First-principles data

silicon dangling bond with two Si neighbors and one O neighbor, near the interface of an Al2O3/SiO2 bilayer on Si(001) (0.6 Å inside the Si from interface 1, where its top (001) surface meets SiO2) was studied in HSE06 hybrid DFT (remark: one site in one model; this method failed its lab check), where its vertical level above valence band of Si (charge -1 to 0) equals 0.62 eV, its relaxation energy after the vertical transition (charge -1 to 0) equals 0.51 eV and its mass-weighted displacement ΔQ between the charge states (0/-1) equals 2.8 amu^½ Å.

Within DLPNO-CCSD(T)/CBS//B3LYP-D4 plus ωB97M-V/SMD solvation, the aqueous cleavage of the Si-O bond of Si(OH)3-OH by NH2OH (by its O) (extra explicit waters: 3, etchant: 1 M, mechanism: associative) (remark: this method missed its lab check) is found to have a Gibbs energy barrier at 25 °C (largest rise from the reactants or any minimum reached first) of 78.6 kJ/mol and a log10 of the Eyring rate per bond in s⁻¹ (25 °C, 1 mol/L of etchant) of -1.0.

Within PBEsol + dilute-defect thermodynamics with r²SCAN vibrations, an Al self-interstitial (Al_{i}) in zirconium trialuminide [Pm-3m] (lowest-energy non-dumbbell interstitial found, in an open site) (remark: not checked against measurements) is found to have a log10 of the equilibrium concentration per lattice site at 400 °C (stoichiometric crystal) of -25.3, a log10 of the equilibrium concentration per lattice site at 400 °C (0.2 at.% excess Al) of -24.2 and a log10 of the equilibrium concentration per lattice site at 400 °C (0.2 at.% excess Zr) of -26.2.

gaseous VI4 (name: vanadium tetraiodide) was studied in CCSD(T)//ωB97X-D3(BJ) (remark: not checked against measurements; a large triples correction; spin-contaminated; probably a little low, as the bonds to iodine come out too short), where its anion vertical detachment energy equals 3.89 eV.